Calculated properties

rev-vdW-DF2 gives SiCl3I(ads) → SiCl2I(ads) + Cl(ads) on CoSi2(110) with mixed Co/Si termination (remark: not checked against measurements) a reaction energy (each species adsorbed separately) of -1.26 eV.

RPBE//rev-vdW-DF2 gives the reaction Al(CH3)3* → Al(CH3)2* + CH3* on the Al/Sc termination of Al3Sc(111) precovered by acac at 2.5 per nm² (2.03 nm² cell, acac: acetylacetonate) (remark: this method puts whole depositions too far uphill; the layer rearranges into a higher form than its reference, and a lower one may exist) a reaction energy (each species adsorbed separately) of -0.76 eV.

RPBE//r2SCAN+rVV10 predicts that the reaction F* + SiF3* → SiF4 (ligand's removal by a reducing agent's fragment; following SiF4 → SiF3* + F*; the grafted Si is bonded to one Co of the surface) on uncovered Co(0001) surface (0.84 nm² simulation cell) (remark: not checked against measurements) has a reaction energy (to the separated products) of -0.86 eV and a reaction energy (to the adsorbed products, before desorption) of 0.50 eV.

ωB97M-V//r2SCAN+rVV10 predicts that the reaction O-SiH2(NEt2)* + OH → O-SiH(NEt2)(OH)* + H (ligand's substitution by a radical; following O-H* + SiH2(NEt2)2 → O-SiH2(NEt2)* + HNEt2; the grafted Si is bonded to one O of the surface) on hydroxylated (101) surface of α-cristobalite SiO2, 4.9 OH nm⁻², all single silanols (1.63 nm² simulation cell) (remark: not checked against measurements) has a reaction energy (from the separated reactants to the separated products) of -1.87 eV and a reaction energy (from the separated reactants to the adsorbed products, before desorption) of -1.45 eV.

RPBE//rev-vdW-DF2 predicts that CH3OH* → CH3O* + H* on Ru(10-15) with 2.4 Me-amd per nm² (1.69 nm² cell, Me-amd: N,N'-dimethylacetamidinate) (remark: not checked against measurements) has a reaction energy (each species adsorbed separately) of 0.14 eV.

HSE06-D3(BJ)//r2SCAN+rVV10 predicts that the etch step (*Ge)2GeBr2 + HCl(g) → (*Ge)GeBr2Cl + *GeH (HCl breaking the Ge-Ge back bond; once the site has reacted with 1 Br2) on Ge(111) with one Br on each top Ge atom (in-plane supercell area: 1.25 nm2) (remark: not checked against measurements; an adsorbed atom starts beneath the surface; includes the strain of a crowded layer; other bonds change too; the path was followed in a higher electronic state) has a reaction energy (from the separated reactants to the product) of -1.39 eV.

rev-vdW-DF2 gives the reaction Al(N(CH3)2)(dmap)* → Al(N(CH3)2)* + dmap* on Al/Cu-terminated η2-CuAl(001) (axes b < c < a) (dmap: 1-dimethylamino-2-propoxide) (remark: this method puts whole depositions too far uphill) a reaction energy (each species adsorbed separately) of 0.39 eV.

r2SCAN+rVV10//rev-vdW-DF2 gives dissociation of Al(acac)(CH3)* into Al(CH3)* and acac* (acac = acetylacetonate) at Rh(100) (acac: acetylacetonate) (remark: this method puts whole depositions too far uphill) a reaction energy (each species adsorbed separately) of 0.62 eV.

RPBE//rev-vdW-DF2 predicts that the splitting of surface-bound SiHCl3 into surface-bound SiHCl2 and Cl on the Co/Si-terminated (100) face of CoSi already carrying 13.7 adsorbed silicon atoms per square nanometer (periodic surface cell of 1.17 square nanometres) (remark: not checked against measurements) has a reaction energy (each species adsorbed separately) of -1.31 eV.

ωB97M-V//r2SCAN+rVV10 predicts that the etch step *Ga + *NH2 + HF(g) + HF(g) → *Ga-F + HF(g) + NH3(g) (HF turning NH2 into NH3, with a second HF as the proton's relay) on GaN(0001) with every outermost Ga singly capped (NH2:NH3 = 3:1) (in-plane supercell area: 1.05 nm2) (remark: not checked against measurements; the polar slab has an unscreened field) has a reaction energy (from the separated reactants to the separated products) of -1.24 eV, a reaction energy (from the separated reactants to the separated products, at the best site found) of -1.24 eV and a reaction energy (from the separated reactants to the adsorbed products, before desorption) of -0.49 eV.

rev-vdW-DF2//r2SCAN+rVV10 gives the reaction O-H* + Ti(NMe2)4 → O-Ti(NMe2)3* + HNMe2 (first ligand exchange) on hydroxylated monoclinic ZrO2(001), with 7.5 bridging OH per nm² (computational cell spanning 1.07 nm^2) (remark: not checked against measurements) a reaction energy (from the separated reactants to the separated products) of -1.08 eV, a reaction energy (from the separated reactants to the separated products, at the best site found) of -1.82 eV, a reaction energy (from the separated reactants to the adsorbed products, before desorption) of -1.43 eV and a desorption energy of the gaseous product of 0.35 eV.

r2SCAN+rVV10 gives the reaction Al-O + NH3 → Al-NH2 + H-O of one molecule with one Al-O bond in amorphous-phase Al3O3N (lowest identified by screening such bonds) (remark: this method missed its lab check on reaction energies; a learned potential made the glass; the search is unsure in glasses with a metal; the attacked bond doesn't fully break) a reaction energy (from the free gas and the empty glass, negative if favourable) of 0.06 eV.

rev-vdW-DF2//r2SCAN+rVV10 gives the reaction SiHCl2* → SiHCl* + Cl* (decomposition of an adsorbed fragment; the group's Cl moves to a surface Si atom that is bonded to its site, and its Si atom bonds to a surface Si atom that is bonded to its site) at neighbouring atoms of two dimers in one row (Si-SiHCl2 and Si-H) on otherwise uncovered silicon (001) surface with 2×1 periodicity (2.36 nm² simulation cell) (remark: not checked against measurements; the reference surface isn't in its lowest form; the reference surface relaxed to a lower form) a reaction energy of 0.07 eV and a reaction energy (to the product, at the best site found) of -0.70 eV.

r2SCAN+rVV10//rev-vdW-DF2 gives the reaction Si3H8* + F* → SiH3SiH2SiH2* + HF* on Si/Ti-terminated Ti5Si3(0001) (remark: not checked against measurements; run without spin, with rev-vdW-DF2's change with spin added; the program warned about an electronic state; an adsorbate has partly split) a reaction energy (each species adsorbed separately) of 1.51 eV.

ωB97M-V//r2SCAN+rVV10 predicts that the reaction O-AlH2(NEtMe2)* + H2O → O-AlH(OH)(NEtMe2)* + H2 (co-reactant's ligand exchange; following O-H* + AlH3(NEtMe2) → O-AlH2(NEtMe2)* + H2; the grafted Al is bonded to one O and one OH of the surface) on α-phase Al2O3(0001) surface after hydroxylation, with an areal density of bridging OH of 15.3 nm⁻² (1.37 nm² simulation cell) (remark: not checked against measurements; other bonds change too) has a reaction energy (from the separated reactants to the separated products) of -1.28 eV, a reaction energy (from the separated reactants to the adsorbed products, before desorption) of -1.38 eV and a desorption energy of the gaseous product of 0.10 eV.

rev-vdW-DF2//r2SCAN+rVV10 predicts that the reaction Cl* + H* → HCl(g) (recombinative desorption) at two neighbouring rebonded atoms at a step's foot (Si-Cl and Ge-H) on Si(001)-(2×1):H surface with SB steps of the rebonded type, bare only at the reaction site (4.73 nm² simulation cell) (remark: not checked against measurements) has a reaction energy (to the separated products) of 2.73 eV.

r2SCAN+rVV10//rev-vdW-DF2 predicts that the reaction HfCpCl* → Hf(Cp)* + Cl* on Hf/N-terminated HfN(100) (remark: this method puts whole depositions too far uphill) has a reaction energy (each species adsorbed separately) of 0.64 eV.

RPBE//rev-vdW-DF2 predicts that the reaction Ru(acac)2* → Ru(acac)* + acac* on Al/Ru-terminated RuAl(110) (acac: acetylacetonate) (remark: this method puts whole depositions too far uphill) has a reaction energy (each species adsorbed separately) of -0.28 eV.

r2SCAN+rVV10//rev-vdW-DF2 predicts that the surface reaction N2H4(ads) + Br(ads) → NH2NH(ads) + HBr(ads) on Mo/N-terminated β-Mo2N(001) (remark: not checked against measurements) has a reaction energy (each species adsorbed separately) of 1.67 eV.

optB88-vdW//rev-vdW-DF2 predicts that the reaction Ir(CO)2* → Ir(CO)* + CO* on Si-terminated IrSi(011) (axes b < a < c) precovered with 15.3 Si per nm² (periodic surface cell of 1.57 square nanometres) (remark: this method puts whole depositions too far uphill; the surface itself rearranges; the layer rearranges into a lower form than its reference; an adsorbed state may be short-lived; the layer is metastable) has a reaction energy (each species adsorbed separately) of 0.14 eV.

r2SCAN+rVV10//rev-vdW-DF2 predicts that the reaction CHCF* → CCF* + H* on Ir(100) (remark: not checked against measurements) has a reaction energy (each species adsorbed separately) of 0.39 eV.

rev-vdW-DF2 predicts that the reaction C2H5* → CH3CH* + H* on Al-terminated D023-ZrAl3(110) (remark: not checked against measurements) has a reaction energy (each species adsorbed separately) of -0.12 eV.

optB88-vdW//rev-vdW-DF2 predicts that SiH3Cl* → SiH2Cl* + H* on the Ni-terminated (100) surface of δ-Ni2Si (b < a < c setting) with 5.7 CO/nm² preadsorbed (periodic surface cell of 1.05 square nanometres) (remark: not checked against measurements; the layer rearranges into a higher form than its reference, and a lower one may exist; it may split as it lands) has a reaction energy (each species adsorbed separately) of 0.01 eV.

optB88-vdW//rev-vdW-DF2 gives Si3H8* splitting into SiH3SiH2* and SiH3* on the (112) facet of tetragonal MoSi2, Si-terminated, with 1.8 C6H6 per nm² preadsorbed (periodic surface cell of 1.65 square nanometres) (remark: not checked against measurements; an adsorbed state may be short-lived) a reaction energy (each species adsorbed separately) of -0.83 eV.